Calculated properties

crystal; symmetry; system; functional; remark; result
monoclinic SnBi2FeO6; Cm, monoclinic; -; BLYP; not the ground state; "electronic DOS in a window of about ±0.2 eV centered on the Fermi energy 0.178 states/eV per atom; electron spin polarization in an energy window around E_F -78.78 %; maximum local spin moment 3.558 μB"
MgHg2ZnO4; Pmmm; at 3 GPa; PBE; -; electronic DOS in a window of about ±0.2 eV centered on the Fermi energy 0.153 states/eV per atom
TiN (titanium mononitride); -; -; LDA; -; "electronic DOS in a window of about ±0.2 eV centered on the Fermi energy 0.405 states/eV per atom; average band velocity magnitude at E_F 7.289 10⁵ m/s"
hexagonal InNi2; P63/mmc, hexagonal; P = 4 GPa; PBEsol; doubtful; electronic DOS in a window of about ±0.2 eV centered on the Fermi energy 0.649 states/eV per atom
TiWGe; P-62m; -; PBE; -; electronic DOS in a window of about ±0.2 eV centered on the Fermi energy 0.881 states/eV per atom
orthorhombic Ag2CrTa2; Fmmm, orthorhombic; P = 7.5 GPa; r2SCAN; -; "electronic DOS in a window of about ±0.2 eV centered on the Fermi energy 0.566 states/eV per atom; electron spin polarization in an energy window around E_F -11.15 %; maximum local spin moment 3.674 μB"
La3InSi; Pm-3m; -; WC; -; electronic DOS in a window of about ±0.2 eV centered on the Fermi energy 1.122 states/eV per atom
LuCo3B2; P6/mmm; on the lattice of ScCo3B2; LDA; -; "electronic DOS in a window of about ±0.2 eV centered on the Fermi energy 0.536 states/eV per atom; maximum local spin moment 0.000 μB"